First-principles data

Within r2SCAN+D3(BJ), Cu₂RhI₆ (R3̄) is found to have an enthalpy of formation of -0.44 eV/atom.

Within PBEsol, MnCoNi₄ (Pmmm) is found to have a lattice parameter along the a axis of 2.458 angstrom, a b-axis lattice constant of 3.466 angstrom, a unit-cell parameter c of 7.407 angstrom, a ρ of 9.172 g/cm³ and an average nearest-neighbor distance of 2.448 angstrom.

Within PBEsol, Mn₂FeGa₃ (P4/mmm) is found to have an enthalpy of formation of -0.14 eV/atom.

Zn₂Sb₂O₇ (C2/m) was studied in PBEsol, where its direction-averaged hole mass mh (harmonic mean) equals 2.657 m₀.

Within HSE06, Ca₄Bi₄O₈IBr₃ (Cm) ((010) biaxial strain, ε = -0.5%) is found to have a computed band gap of 4.14 eV.

Within PBEsol, La₄SbP₂S (P2/m) is found to have a lowest zone-centre optic mode frequency (negative when imaginary) of 79.09 1/cm.

Within HSE06, CaIn₂GeO₆ (R3̄) (R3̄ configuration, 40% heteroatomic pairs) is found to have a computed band gap of 3.94 eV.

HfGeN₂O (Cc) was studied in TASK, where its average electron effective mass equals 2.07 m₀.

Within r2SCAN, Sn7S2Se2Te3 (C2/m) is found to have an average volume per atom of 28.7 Å^3/atom.

Within PET-OMAD-S (machine-learned potential), ordered Sn₀.₅Ge₂.₅N₄ (F4̄3m) is found to have a Voigt–Reuss–Hill shear modulus of 143.5 GPa, a modulus of elasticity (Hill average) of 353.9 GPa, an elastic stiffness coefficient c11 of 336.4 GPa, an elastic stiffness coefficient c12 of 163.5 GPa, an elastic stiffness coefficient c44 of 201.4 GPa and a ν (Hill average) of 0.233.

Within mBEEF, W₃Cr₂ (P4/mmm) is found to have an enthalpy of formation of 0.12 eV/atom.

La₂Fe₄RhB₄ (Fmmm) was studied in MACE-MPA-0 (machine-learned potential), where its lowest zone-centre optic mode frequency (negative when imaginary) equals 79.01 1/cm.

Na₂InGaSe₄ (Amm2) was studied in MACE-MPA-0 (machine-learned potential), where its bulk modulus B equals 32 GPa.

Within r2SCAN, Pt2CuAl (P2/m) is found to have an average volume per atom of 14.2 Å^3/atom.

Within PBEsol, HfTa₂VC₃ (R3m) ((0001) biaxial strain, ε = +1%) is found to have an average volume per atom of 12.1 Å^3/atom.

TaWS3Se (P3m1) was studied in optB86b-vdW, where its DOS near EF (about ±0.4 eV) equals 0.348 states/eV per atom.